| crystal | space group | case | functional | remark | result |
|---|---|---|---|---|---|
| Bi interstitial in a-TiN | - | relaxed from the largest voids, mean over sites | r²SCAN | a learned potential made the glass | net Bader charge on Bi in the relaxed resting position -0.89 e; Bi Bader volume at the local minimum 29.2 Å³; magnetic moment of Bi at rest 0 Bohr magnetons; minimum interatomic distance to Bi at its resting site 2.59 Å |
| Bi on Ni's site in amorphous Ni50Zr50 | - | mean over sites | r²SCAN | a learned potential made the glass | QTAIM charge of Bi -1.34 e; atoms-in-molecules (AIM) volume of Bi 28.7 Å³; magnetic moment of Bi 0 Bohr magnetons; shortest interatomic distance from Bi 2.66 Å |
| cubic copper (Cu) | Fm-3m, no. 225 | brittle cleavage along a (111) sheet of Bi solutes occupying Cu lattice sites, 6.03 Bi per nm² or 1 per 3 primitive cells of the plane, neutral cell, cut between atomic planes 2.06 Å apart, with Bi on the relaxed surface after cleaving | r²SCAN | - | q_Bader(Bi) 0.11 e; d_min(Bi-Cu) 2.752 Å; height of bismuth relative to the outermost substrate atom 1.09 Å |
| orthorhombic dimolybdenum carbide (Mo2C) | Pbcn, no. 60 | Bi replacing Mo | r²SCAN | - | q_Bader(Bi) 0.47 e; local magnetic moment on Bi 0 Bohr magnetons; relaxation volume ΔV_rel 9.6 Å³; d_min(Bi-C) 2.35 Å; d_min(Bi-Mo) 2.84 Å |